When L10 NiFe (space group P4/mmm) (at 15 gigapascals) is calculated with SevenNet-l3i5 (machine-learned potential) (remark: without LO-TO splitting), the top zone-centre optical mode is 293 cm^-1.

When tetragonal zirconium oxide is calculated with LDA+U (remark: doubtful), the orientationally averaged effective hole mass (harmonic average) is 1.507 m₀.

We ran GGA-PBE on titanium orthosilicate (space group Cmmm) ((001) biaxial strain, ε = -0.8%) (remark: without LO-TO splitting) and found that its top zone-centre optical mode is 842 cm^-1.

When Fe₇Co₄Pt₃ (space group P4/mmm) is calculated with WC, the theoretical band gap Eg is 0.00 eV.

We ran WC on ordered KTa₀.₅Nb₀.₅O₃ (space group P4/mmm) and found that its formation energy is -2.79 eV/atom.

When TaSb₂VO₁₀ (space group Amm2) ((010) biaxial strain, ε = +0.75%) is calculated with PET-MAD-S 1.6 (machine-learned potential), the ΔE vs. the undeformed cell is 1.400 meV/atom and the avg. in-plane stress (+ = tension) is 1.799 GPa.

We ran rVV10 on ordered WS₀.₇₅Te₁.₂₅ (space group P3m1) and found that its formation energy is -0.26 eV/atom.

We ran r²SCAN on a sheet of TiF3 and found that its mean nearest-neighbour distance is 1.988 Å, its z_max − z_min of the atomic positions is 2.027 Å, its unit cell dimension a is 5.447 Å and its mean distance d_avg of the 2 nearest atoms from the F site is 1.988 Å.

We ran AM05 on Pb₂BiTaO₆ (space group P4/mmm) and found that its near-Fermi-level density of states (DOS, window half-width ≈ 0.2 eV) is 0.179 states/eV per atom.

When C₇Si (space group P3m1) is calculated with GGA-PBEsol, the me* is 0.63 m₀.

We ran GGA-PBE on Ag₂PbSnSe₄ (space group I4̄) and found that its formation energy is -0.28 eV/atom.

When HfTa₂C₃ (space group Immm) ((001) biaxial strain, ε = +0.75%) is calculated with SevenNet-l3i5 (machine-learned potential), the V/N is 11.7 Å3/atom.

We ran PET-MAD-S 1.6 (machine-learned potential) on Ge₄Bi₃SbTe₁₀ (space group Pm) and found that its formation energy is -0.10 eV/atom.

We ran GGA-PBE on NbW2 (space group Fmmm) (+0.8% biaxial strain in the (001) plane) and found that its unit cell dimension a is 3.234 Å, its lattice constant b is 4.587 Å, its unit-cell edge length c is 13.60 Å, its density is 15.17 g cm⁻³, its mean nearest-neighbour distance is 2.753 Å and its d_min(Nb–first shell) is 2.806 Å.

When Cu2MnGaTe4 (space group I-4) (+1.6% biaxial strain in the (001) plane) is calculated with GGA-PBEsol, the near-Fermi-level density of states (DOS, window half-width ≈ 0.2 eV) is 0.308 states/eV per atom, the DOS spin polarization near EF is 98.67 %, the maximum local spin moment is 3.789 μ_B, the ΔE vs. the undeformed cell is 1.851 meV/atom and the avg. in-plane stress (+ = tension) is 0.694 GPa.

We ran PET-OMat-S (machine-learned potential) on Mn₃Ni₃Sn₂ (space group P4mm) and found that its wavenumber of the lowest-lying optical phonon at the Brillouin zone centre (negative if imaginary) is 107.3 cm^-1.

We ran HSE06@PBE on γ-Ca2SiO4 (space group Pnma) (+2% biaxial strain in the (100) plane) and found that its theoretical band gap Eg is 5.97 eV.

When LiCu₃Al₄O₈ (space group C2) is calculated with SevenNet-l3i5 (machine-learned potential) (remark: without LO-TO splitting), the top zone-centre optical mode is 781 cm^-1.

We ran GGA-PBE on Sr₂TiRuO₆ (space group P4/mcc) and found that its near-Fermi-level density of states (DOS, window half-width ≈ 0.4 eV) is 0.384 states/eV per atom and its energy relative to the I4/m ordering is 6.578 meV/atom.

When Cu₄Ti₃Al (space group Im3̄m) is calculated with GGA-PBEsol, the formation energy is -0.11 eV/atom.

We ran B3LYP+D4 on ordered Cd₀.₅Zn₀.₅O (space group P3m1) (fixed MgZnO₂ cell) and found that its theoretical Eg (direct) is 1.927 eV.

When bcc elemental iron is calculated with WC, the net magnetic moment μ is 2.16 μ_B/atom. Experiment gives it a saturation moment per atom of 2.22 μB (bulk).

When LiC (space group Immm) (+1% biaxial strain in the (010) plane) is calculated with GGA-PBEsol, the orientationally averaged effective hole mass (harmonic average) is 1.781 m₀, the ΔE vs. the undeformed cell is 0.479 meV/atom and the avg. in-plane stress (+ = tension) is 0.936 GPa.

We ran PET-OMat-S (machine-learned potential) on TiHfNbN3 (space group P3m1) (remark: without LO-TO splitting) and found that its top zone-centre optical mode is 539 cm^-1.